{"compound": "Sr4TiN4", "space_group": "P-1", "method": "DFT (r2SCAN)", "C44 [GPa]": 39.6, "C55 [GPa]": 35.8, "C66 [GPa]": 42.3, "C14 [GPa]": -6.4, "C15 [GPa]": 9.0, "C16 [GPa]": -12.0}
{"compound": "Ba2FeSbS5", "space_group": "Pnma", "method": "r2SCAN+rVV10", "Vzz(Ba) [×10²¹ V/m²]": -2.04, "EFG asymmetry (Ba)": 0.82, "size of the Ba NMR quadrupolar coupling CQ [MHz]": 11.6, "frequency of the uppermost Ba NQR line [MHz]": 6.44, "Vzz(Fe) [×10²¹ V/m²]": 3.63, "EFG asymmetry (Fe)": 0.84}